Computed values

When adsorbed SiF4 on Si(111):H with every surface Si site bearing one H (coverage 0.87 per nm², intact) is calculated with HSE06-D3//r2SCAN+rVV10 (remark: not checked against measurements), the adsorption energy (negative if bound) is -0.21 eV.

When N-precovered Ru(0001) (5.9 N per nm²) with adsorbed HF (1.02 nm² cell) is calculated with RPBE//rev-vdW-DF2 (remark: the same calculation in rev-vdW-DF2 missed its lab check on clean surfaces), the adsorption energy (negative if bound) is -0.03 eV and the change in adsorption energy from the clean surface (positive if weaker) is -0.07 eV.

When MoO2Cl2 adsorbed on bare bixbyite Y2O3(111) (coverage 0.52 per nm², intact) is calculated with HSE06-D3//r2SCAN+rVV10 (remark: not checked against measurements; partly dissociated, with a bond stretched by over 18%; at best metastable, as a reacted form is lower in r2SCAN+rVV10), the adsorption energy (negative if bound) is -3.50 eV.

We ran rev-vdW-DF2 on SiCl3F surface species on a CoSi2(111) slab with silicon termination (remark: this method missed its lab check) and found that its adsorption energy (negative if bound) is -0.39 eV and its formation energy (against HF(g), SiH4(g), HCl(g) and H2(g)) is -4.02 eV.

When SiH2Cl2 adsorbed on fluorinated anatase TiO2(101), with 5.2 terminal F and 5.2 bridging F per nm² (coverage 0.86 per nm², intact) is calculated with HSE06-D3//r2SCAN+rVV10 (remark: not checked against measurements), the adsorption energy (negative if bound) is -0.45 eV.

When SiCl4 adsorbed on Si-CH3-terminated a-SiO2 (4.1 Si-CH3 nm⁻²) (coverage 0.69 per nm², intact) is calculated with ωB97M-V//r2SCAN+rVV10 (remark: not checked against measurements; one small patch, and a learned potential made the glass; at best metastable, as a reacted form is lower in r2SCAN+rVV10), the adsorption energy (negative if bound) is -0.46 eV.

When SiCl4 on p(2×1)-O/W(110), 0.5 ML O in threefold hollows (coverage 0.88 per nm², intact) is calculated with rev-vdW-DF2 (remark: not checked against measurements; at best metastable, as a reacted form is lower in r2SCAN+rVV10), the adsorption energy (negative if bound) is -0.42 eV.

When SiCl4 adsorbed on β-Si3N4(0001) with 6.0 F and 6.0 NH per nm² (coverage 0.67 per nm², intact) is calculated with CCSD(T)-corrected RPA+rSE//r2SCAN+rVV10 (remark: not checked against measurements), the adsorption energy (negative if bound) is -0.33 eV.

We ran r2SCAN+rVV10 on OH adsorbed on hydroxylated monoclinic HfO2(-111), with 2.3 terminal OH, 2.3 bridging OH and 2.3 H2O per nm² (coverage 0.76 per nm², intact) (remark: not checked against measurements) and found that its adsorption energy (negative if bound) is -1.47 eV.

We ran RPA@PBEsol//r2SCAN+rVV10 on H2S adsorbed on graphite(0001) (coverage 0.77 per nm², intact) and found that its adsorption energy (negative if bound) is -0.15 eV.

We ran vdW-DF2 on WCl5 on an otherwise clean Mo(110) surface (coverage 0.89 per nm², intact) (remark: the same calculation in r2SCAN+rVV10 missed its lab check; at best metastable, as a reacted form is lower in r2SCAN+rVV10) and found that its adsorption energy (negative if bound) is -4.17 eV.

When SiI3CH2CHCH2 adsorbed on Ni-terminated δ-Ni2Si(100) (axes b < a < c) is calculated with r2SCAN+rVV10//rev-vdW-DF2 (remark: the same calculation in rev-vdW-DF2 missed its lab check; some starts fell apart, so it may be short-lived), the adsorption energy (negative if bound) is -2.69 eV and the formation energy (against CH4(g), SiH4(g), HI(g) and H2(g)) is -1.62 eV.

We ran RPBE//rev-vdW-DF2 on SiCl2 adsorbed on Si-terminated ZrSi2(021) (axes c < a < b) (remark: the same calculation in rev-vdW-DF2 missed its lab check) and found that its adsorption energy (negative if bound) is -1.68 eV and its formation energy (against HCl(g), SiH4(g) and H2(g)) is -1.77 eV.

When Al(CH3)3* on Al-terminated θ-CuAl2(001) precovered by CH3* at 4.1 nm⁻² (1.46 nm² cell) is calculated with rev-vdW-DF2 (remark: this method missed its lab check on clean surfaces; the surface itself rearranges), the adsorption energy (negative if bound) is -1.03 eV and the change in adsorption energy from the clean surface (positive if weaker) is -0.05 eV.

We ran rev-vdW-DF2//r2SCAN+rVV10 on HexSH adsorbed on hydroxylated monoclinic ZrO2(-111), with 4.5 bridging OH per nm² (coverage 0.75 per nm², intact) (remark: not checked against measurements; at best metastable, as a reacted form is lower in r2SCAN+rVV10) and found that its adsorption energy (negative if bound) is -1.05 eV.

When Ta(NMe2)5 adsorbed on a free monolayer of MoS2, with one top S in 16 missing (coverage 0.72 per nm², intact) is calculated with r2SCAN+rVV10 (remark: not checked against measurements; the gap nearly closes, so it's sensitive to the cell and method), the adsorption energy (negative if bound) is -0.89 eV.

We ran r2SCAN+rVV10 on the CH2F2/TiN(100) adsorption system with a bare substrate (coverage 0.86 per nm², intact) (remark: this method missed its lab check; the program warned about an electronic state) and found that its adsorption energy (negative if bound) is -0.51 eV.

We ran r2SCAN+rVV10//rev-vdW-DF2 on F-precovered Ir(111) (3.9 F per nm²) with adsorbed CH3OH (1.03 nm² cell) (remark: the same calculation in rev-vdW-DF2 missed its lab check on clean surfaces) and found that its adsorption energy (negative if bound) is -1.80 eV and its change in adsorption energy from the clean surface (positive if weaker) is -0.91 eV.

We ran rev-vdW-DF2 on CH3Cl adsorbed on Si-terminated MnP-type RhSi(011) (axes b < a < c) (remark: this method missed its lab check) and found that its adsorption energy (negative if bound) is -0.44 eV and its formation energy (against CH4(g), HCl(g) and H2(g)) is 0.41 eV.

We ran r2SCAN+rVV10//rev-vdW-DF2 on SiH4 on Si-terminated C54 TiSi2(111) with a preadsorbed titanium density of 17.6 × 10¹⁴ atoms/cm² (1.36 nm² cell) (remark: the same calculation in rev-vdW-DF2 missed its lab check on clean surfaces; may include the slab's own magnetism; an adsorbed state may be short-lived; it may split as it lands) and found that its adsorption energy (negative if bound) is -0.48 eV.

When CH2-adsorbed hydroxylated α-Al2O3 (0001) surface, 15.3 bridging OH groups/nm² (coverage 0.73 per nm², intact) is calculated with RPBE-D3//r2SCAN+rVV10 (remark: not checked against measurements; at best metastable, as a reacted form is lower in r2SCAN+rVV10), the adsorption energy (negative if bound) is -1.51 eV.

We ran rev-vdW-DF2 on TiI4 on an otherwise clean Rh(111) surface (coverage 1.01 per nm², intact) (remark: the same calculation in r2SCAN+rVV10 missed its lab check; partly dissociated, with a bond stretched by over 18%; at best metastable, as a reacted form is lower in r2SCAN+rVV10) and found that its adsorption energy (negative if bound) is -5.28 eV.

We ran RPBE on atomic H adsorbed on θ-TaN(0001), with a full layer of NH in the places of the next N (coverage 1.12 per nm²) (remark: not checked against measurements; an idealized termination) and found that its adsorption energy (negative if bound) is -2.11 eV and its adsorption energy (against half a free H2 molecule) is 0.17 eV.

We ran RPBE//rev-vdW-DF2 on SiBr2 adsorbed on Si-terminated tetragonal MoSi2(112) (remark: the same calculation in rev-vdW-DF2 missed its lab check) and found that its adsorption energy (negative if bound) is -1.41 eV and its formation energy (against HBr(g), SiH4(g) and H2(g)) is -1.55 eV.